Computed values

clean bixbyite In2O3(111), ligand transfer O* + TiF4 → O-TiF3* + F*, which hands F to a top In atom (originally bonded to 5 O), 1.78 nm² slab cell | transition-state theory on rev-vdW-DF2//r2SCAN+rVV10 (remark: not checked against measurements; a higher saddle may lie on the way; the ligand ends on another atom) | lg(k/s⁻¹) at 150 °C, reactant already adsorbed 9.7 | lg(k/s⁻¹) at 250 °C, reactant already adsorbed 10.5 | lg(k/s⁻¹) at 350 °C, reactant already adsorbed 11.0
otherwise adsorbate-free Si(001) 2×1 surface with one Ge atom in the subsurface directly under the adsorption site, reaction H* + H* → H2(g) (recombinative desorption) at the two atoms of one dimer (Si-H and Si-H), in-plane supercell area 2.36 nm² | transition-state theory on HSE06-D3(BJ)//r2SCAN+rVV10 (remark: r2SCAN+rVV10 missed its lab check on barriers) | log10 of k in 1/s for the activated step at a temperature of 400 °C -4.2 | log10 of k in 1/s for the activated step at a temperature of 600 °C -0.1 | log10 of k in 1/s for the activated step at a temperature of 800 °C 2.4 | log10 of k in 1/s for the activated step at a temperature of 1000 °C 4.2
otherwise clean Si(001)-2×1 with an in-plane strain of −1.5%, reaction SiH2Cl* → SiHCl* + H* (decomposition of an adsorbed fragment; the group's H moves to a surface Si atom that is three or more bonds from its site, and its Si atom bonds to a surface Si atom that is two bonds from its site) at the two atoms of one dimer (Si-SiH2Cl and Si-Cl), in-plane supercell area 2.29 nm² | transition-state theory on r2SCAN+rVV10 (remark: this method missed its lab check on barriers; a lower path may exist) | log10 of k in 1/s for the activated step at a temperature of 400 °C 0.9 | log10 of k in 1/s for the activated step at a temperature of 600 °C 3.5 | log10 of k in 1/s for the activated step at a temperature of 800 °C 5.2 | log10 of k in 1/s for the activated step at a temperature of 1000 °C 6.3
H-covered Ge(110) surface, apart from the reacting sites, reaction PH2C(CH3)3(g) → PHC(CH3)3* + H* (dissociative adsorption) at two bonded surface atoms (bare Ge and bare Ge), in-plane supercell area 1.36 nm² | transition-state theory on r2SCAN+rVV10 (remark: this method missed its lab check on barriers) | common logarithm of the rate constant in s⁻¹ for the adsorbed reactant to cross the barrier at 300 °C 5.1 | common logarithm of the rate constant in s⁻¹ for the adsorbed reactant to cross the barrier at 400 °C 6.3 | common logarithm of the rate constant in s⁻¹ for the adsorbed reactant to cross the barrier at 500 °C 7.2
H-covered Si(001)-2×1, strained by −3.0% in its plane, reaction C (second layer) + Si (top layer) → C (top layer) + Si (second layer) (direct exchange between the top two layers; the two bonded atoms swap places directly, with no adatom or vacancy to help), 2.22 nm² cell | transition-state theory on RPBE//r2SCAN+rVV10 (remark: not checked against measurements) | log10 of k in 1/s for the activated step at a temperature of 400 °C -9.2 | log10 of k in 1/s for the activated step at a temperature of 600 °C -3.9 | log10 of k in 1/s for the activated step at a temperature of 800 °C -0.6 | log10 of k in 1/s for the activated step at a temperature of 1000 °C 1.7
ZnF2(110) surface, ligand transfer F* + AlCl(CH3)2 → Cl* + AlF(CH3)2, which hands Cl to a top Zn atom (originally bonded to 5 F), 1.65 nm² slab cell | transition-state theory on ωB97M-V//r2SCAN+rVV10 (remark: r2SCAN+rVV10 missed its lab check on barriers; a higher saddle may lie on the way; a lower path may exist; the products lie above the transition state) | lg(k/s⁻¹) at 150 °C, reactant already adsorbed 8.0 | lg(k/s⁻¹) at 250 °C, reactant already adsorbed 8.8 | lg(k/s⁻¹) at 350 °C, reactant already adsorbed 9.3
α-cristobalite SiO2(101) terminated by 4.9 non-geminal single silanol groups per nm², reaction O-H* + ZrCl4 → O-ZrCl3* + HCl (first ligand exchange), in-plane supercell area 1.63 nm² | transition-state theory on HSE06-D3(BJ)//r2SCAN+rVV10 (remark: r2SCAN+rVV10 missed its lab check on barriers; a lower path may exist; the saddle may be that of another motion) | common logarithm of the rate constant in s⁻¹ for the adsorbed reactant to cross the barrier at 100 °C 6.1 | common logarithm of the rate constant in s⁻¹ for the adsorbed reactant to cross the barrier at 200 °C 7.8 | common logarithm of the rate constant in s⁻¹ for the adsorbed reactant to cross the barrier at 300 °C 8.9 | common logarithm of the rate constant in s⁻¹ for the adsorbed reactant to cross the barrier at 400 °C 9.6
H-terminated Si0.75Ge0.25(001)-(2×1) apart from the reaction site, pseudomorphically strained to Si (−1.0%), reaction Ge2H6(g) → GeH3* + GeH3* (dissociative adsorption) at the two atoms of one dimer (bare Ge and bare Ge), in-plane supercell area 2.36 nm² | transition-state theory on r2SCAN+rVV10 (remark: this method missed its lab check on barriers; one random arrangement of the alloy) | common logarithm of the rate constant in s⁻¹ for the adsorbed reactant to cross the barrier at 800 °C 8.7 | common logarithm of the rate constant in s⁻¹ for the adsorbed reactant to cross the barrier at 1000 °C 9.3